Computed values

DFT (r2SCAN) predicts that an Y-for-Zr substitution in polar orthorhombic ZrO2 (1/8 substitution) has a net spin moment of the cell of 1 μB and a largest spin moment on one atom of 0.367 μB.
mTASK gives AlSiP [P3m1, #156] a computed widest gap near the Fermi level of 1.997 eV and a computed gap between filled and empty levels of 1.997 eV.
r2SCAN+D3(BJ) predicts that a neutral Cu vacancy in a sheet of CuAlTe2 (36-atom cell) (remark: doubtful) has a work function of 4.86 eV.
DFT-PBEsol predicts that the (11-20) surface of CdZnSe2 [R3m] (6.2 Å film) has an electron affinity of 4.02 eV.
DFT-PBEsol predicts that Ga3Al3Sb2PAs3 [Cm] has an energy of formation of -0.29 eV per atom.
DFT (LDA) gives a F-for-O substitution (site 2 of 2) in NaHgPO4 [Cmcm, #63] (1/16 substitution) (remark: doubtful: it includes the strain energy of another functional's geometry) a substitution energy of 0.11 eV.
DFT (r2SCAN) gives a Ta-for-Lu substitution in thortveitite-type Lu2Si2O7 (x_Ta = 12.5%) a net spin moment of the cell of 2 μB and a largest spin moment on one atom of 1.044 μB.
MACE-MPA-0 (machine-learned potential) gives CaAg4P2 [Cmmm] an energy of formation of -0.31 eV per atom.
HSEsol gives a Zr-for-Hf substitution in HfTaGe [I4/mmm, #139] (x_Zr = 10%) a density of states within about 0.4 eV of the Fermi level of 0.338 states/eV per atom.
DFT (r2SCAN) gives neutral interstitial H in cubic diamond (C) (54-site supercell) a largest shift of a host atom of 0.345 Å.
hybrid DFT (HSE06) predicts that a neutral O vacancy defect (3-fold site) in KH3O2 [P21/c, #14] (24-site supercell) has a mean outward shift of the defect site's first shell of neighbours of -1.112 Å and a largest shift of a host atom of 1.122 Å.
r2SCAN+SOC predicts that a neutral Sb vacancy in Pd3Sb2 [Ibam] (30-atom cell) has a density of states within about 0.4 eV of the Fermi level of 0.410 states/eV per atom.
DFT (r2SCAN) gives Sr2PtPd3 [R-3m, #166] a density of states within about 0.4 eV of the Fermi level of 0.419 states/eV per atom.
SevenNet-l3i5 (machine-learned potential) predicts that a (010)-oriented surface of Y3Cu4Zn2 [C2/m, #12] (film 4.3 angstroms in thickness) has a surface energy of 0.91 J/m².
DFT (r2SCAN) gives Ta12Ag2Ir13 [Fmm2, #42] (middle pair) a density of states within about 0.4 eV of the Fermi level of 0.690 states/eV per atom.
DFT-PBEsol gives a (100)-oriented surface of Mg3Rh2Zn4 [C2/m, #12] (film 16.6 angstroms in thickness) a surface energy of 1.55 J/m².